La2Y2Mg2AlGa in Pma2 (2 + 2 superlattice) was studied in DFT (r2SCAN), where its theoretical band gap equals 0.0 eV.